MgHgSe2 (I-42d), neutral Hg-on-Mg antisite, 32-atom cell | DFT (r2SCAN) | mean outward NN displacement Δr around the defect 0.088 Å | maximum host-atom displacement 0.089 Å
AgInGa2 (P4/mmm), neutral Ga-on-Ag antisite, 32-atom cell | DFT (r2SCAN) | mean outward NN displacement Δr around the defect 0.006 Å | maximum host-atom displacement 0.152 Å